DFT results

1. Ca5Bi2As2 (space group Cmce): r2SCAN+rVV10 plasma frequency 2.63 eV, rms Fermi velocity 4.47 ×10⁵ m/s, resistivity times mean free path 33.6 ×10⁻¹⁶ Ω m², lowest plasma frequency 1.38 eV, highest plasma frequency 3.24 eV, resistivity times mean free path along best axis 24.1 ×10⁻¹⁶ Ω m²
2. InSn5Se6 (space group C2/m): r2SCAN+rVV10 plasma frequency 2.83 eV, rms Fermi velocity 5.58 ×10⁵ m/s, resistivity times mean free path 36.2 ×10⁻¹⁶ Ω m², lowest plasma frequency 2.66 eV, highest plasma frequency 3.11 eV, resistivity times mean free path along best axis 30.1 ×10⁻¹⁶ Ω m²
3. Nb3VC2As2 (space group P3m1, No. 156): r²SCAN plasma frequency 4.54 eV, rms Fermi velocity 5.25 ×10⁵ m/s, resistivity times mean free path 13.0 ×10⁻¹⁶ Ω m², lowest plasma frequency 4.35 eV, highest plasma frequency 4.88 eV, resistivity times mean free path along best axis 11.8 ×10⁻¹⁶ Ω m²
4. Ca2AgAu3Ge4 (space group P-4m2, No. 115): r²SCAN plasma frequency 5.08 eV, rms Fermi velocity 7.97 ×10⁵ m/s, resistivity times mean free path 15.7 ×10⁻¹⁶ Ω m², lowest plasma frequency 4.77 eV, highest plasma frequency 5.22 eV, resistivity times mean free path along best axis 14.4 ×10⁻¹⁶ Ω m²
5. MnZn4 (space group C2/m, No. 12): r²SCAN plasma frequency 5.02 eV, rms Fermi velocity 6.56 ×10⁵ m/s, resistivity times mean free path 13.6 ×10⁻¹⁶ Ω m², lowest plasma frequency 4.19 eV, highest plasma frequency 5.43 eV, resistivity times mean free path along best axis 12.0 ×10⁻¹⁶ Ω m²
6. Pt3B (space group P6322, No. 182): r²SCAN plasma frequency 5.43 eV, rms Fermi velocity 6.92 ×10⁵ m/s, resistivity times mean free path 11.7 ×10⁻¹⁶ Ω m², lowest plasma frequency 5.02 eV, highest plasma frequency 6.18 eV, resistivity times mean free path along best axis 9.19 ×10⁻¹⁶ Ω m²
7. Ag5TeSe4 (space group P-1, No. 2): r²SCAN plasma frequency 1.59 eV, rms Fermi velocity 4.47 ×10⁵ m/s, resistivity times mean free path 91.8 ×10⁻¹⁶ Ω m², lowest plasma frequency 0.62 eV, highest plasma frequency 2.51 eV, resistivity times mean free path along best axis 37.4 ×10⁻¹⁶ Ω m²
8. LaScZn10 (space group Pmmm, No. 47): r²SCAN plasma frequency 4.03 eV, rms Fermi velocity 5.59 ×10⁵ m/s, resistivity times mean free path 18.1 ×10⁻¹⁶ Ω m², lowest plasma frequency 3.57 eV, highest plasma frequency 4.75 eV, resistivity times mean free path along best axis 14.0 ×10⁻¹⁶ Ω m²